compound; symmetry; system; functional; result
FeB-type HfSi; Pnma; +3.38% shear strain between [010] and [100]; PET-MAD-S 1.6 (machine-learned potential); lowest Γ-point phonon frequency excluding acoustic modes (imaginary reported as negative) 106.9 1/cm
tetragonal CaZn4O5; I4/mmm; -; rigid-ion Morse (force field); lowest Γ-point phonon frequency excluding acoustic modes (imaginary reported as negative) 76.41 1/cm
rhombohedral RbClF6; R-3m; -; r2SCAN meta-GGA; "lowest Γ-point phonon frequency excluding acoustic modes (imaginary reported as negative) -38.67 1/cm; orientationally averaged electronic relative permittivity ε_r,∞ 2.392; long-wavelength refractive index n_∞ averaged over polarisation directions 1.547; birefringence Δn (n_e − n_o) 0.031"
monoclinic barium calcium tungstate; C2/m; -; r2SCAN meta-GGA; "lowest Γ-point phonon frequency excluding acoustic modes (imaginary reported as negative) 23.85 1/cm; orientationally averaged electronic relative permittivity ε_r,∞ 4.176; long-wavelength refractive index n_∞ averaged over polarisation directions 2.043"
orthorhombic Ag4ZnCuAl2; Cmmm; -; HSE06 hybrid DFT; lowest Γ-point phonon frequency excluding acoustic modes (imaginary reported as negative) 53.22 1/cm
rhombohedral HgZn4Se2Te3; R3m; uniaxial strain ∥ [11-20]: +2.4%, transverse dimensions constant; r2SCAN meta-GGA; lowest Γ-point phonon frequency excluding acoustic modes (imaginary reported as negative) 19.73 1/cm
tetragonal ordered W0.5Mo0.5Ru; P4/mmm; -; PET-OMat-S (machine-learned potential); lowest Γ-point phonon frequency excluding acoustic modes (imaginary reported as negative) 110.4 1/cm
Al2PAs; R-3m; -; r2SCAN meta-GGA; "lowest Γ-point phonon frequency excluding acoustic modes (imaginary reported as negative) 54.59 1/cm; κ_lat ⊥ c at 300 K 52.54 W/mK"